DFT results

* Pd$_{2}$WV in Cmmm, no. 65: DFT-r2SCAN electron-phonon coupling constant λ 0.561, electrons' mean free path at 300 K 4.942 nm
* ordered Zr$_{0.5}$Ti$_{0.5}$N in Pmmn, no. 59: DFT-PBEsol electron-phonon coupling constant λ 0.785, electrons' mean free path at 300 K 4.000 nm
* Rh$_{2}$Pd in Immm, no. 71: DFT-r2SCAN electron-phonon coupling constant λ 0.488, electrons' mean free path at 300 K 4.241 nm
* NbTi2Mo3 in Amm2: DFT-r2SCAN electron-phonon coupling constant λ 1.007, electrons' mean free path at 300 K 2.645 nm
* CuPtYLa in Amm2, no. 38: DFT-r2SCAN electron-phonon coupling constant λ 0.536, electrons' mean free path at 300 K 4.468 nm
* C15 Laves phase BaPd2 in Fd-3m: DFT-PBEsol (remark: doubtful: two programs disagree under PBEsol) electron-phonon coupling constant λ 0.116
* CdPtV$_{6}$ in Pm-3, no. 200: DFT-r2SCAN (remark: doubtful) electron-phonon coupling constant λ 0.931, electrons' mean free path at 300 K 1.109 nm
* C15 Ni$_{2}$Hf in Fd-3m, no. 227: DFT-r2SCAN (remark: doubtful) electron-phonon coupling constant λ 0.544
* CuTi$_{3}$ in Pm-3n, no. 223: DFT-r2SCAN electron-phonon coupling constant λ 0.594, electrons' mean free path at 300 K 2.494 nm
* Ag4Al in C2/m, on the lattice of Ag4In: DFT-PBEsol electron-phonon coupling constant λ 0.394, electrons' mean free path at 300 K 13.93 nm
* CsCl-type GaCo: DFT-r2SCAN electron-phonon coupling constant λ 0.107, electrons' mean free path at 300 K 36.49 nm
* OsO$_{2}$ in P4$_{2}$/mnm, no. 136, shear strain of +5.4% between the [110] and [001] directions: DFT-r2SCAN electron-phonon coupling constant λ 0.348, electrons' mean free path at 300 K 9.333 nm
* Cu: DFT-PBEsol electron-phonon coupling constant λ 0.120, electrons' mean free path at 300 K 40.94 nm [experiment: electron–phonon coupling constant 0.08 (femtosecond pump-probe reflectivity)]
* PdGe in P2$_{1}$3, no. 198: DFT-PBEsol electron-phonon coupling constant λ 0.399, electrons' mean free path at 300 K 4.720 nm
* TiNbAl4 in Amm2: DFT-r2SCAN electron-phonon coupling constant λ 0.254, electrons' mean free path at 300 K 10.78 nm
* cubic TaC, [110] axis strained uniaxially by +3%: DFT-PBEsol electron-phonon coupling constant λ 0.821, electrons' mean free path at 300 K 4.347 nm [experiment: unstrained TaC (Fm-3m): electron–phonon coupling constant 0.62]
* NiPdGeSi in Pmc2$_{1}$, no. 26: DFT-r2SCAN electron-phonon coupling constant λ 0.298, electrons' mean free path at 300 K 10.42 nm
* RuNb$_{3}$ in Fm-3m, no. 225: DFT-PBEsol electron-phonon coupling constant λ 0.272, electrons' mean free path at 300 K 12.43 nm
* Hf2Ti2CN3 in Pmmm, on the lattice of Hf2Zr2CN3: DFT-r2SCAN electron-phonon coupling constant λ 0.674, electrons' mean free path at 300 K 3.683 nm
* TaRuCoMg in F-43m: DFT-r2SCAN (remark: doubtful) electron-phonon coupling constant λ 0.038, electrons' mean free path at 300 K 53.94 nm
* AgCuAl2 in Cmme: DFT-r2SCAN electron-phonon coupling constant λ 0.348, electrons' mean free path at 300 K 12.21 nm
* BaTaO3 in Pm-3m: DFT-PBEsol electron-phonon coupling constant λ 0.216, electrons' mean free path at 300 K 17.16 nm
* ordered HfSi$_{0.5}$Ge$_{0.5}$ in Amm2, no. 38, cell parameters taken from Ti$_{2}$SiGe: DFT-PBEsol electron-phonon coupling constant λ 0.127, electrons' mean free path at 300 K 27.73 nm
* MoTiRu$_{2}$Si$_{4}$ in Pm, no. 6: DFT-r2SCAN (remark: doubtful) electron-phonon coupling constant λ 0.809, electrons' mean free path at 300 K 2.199 nm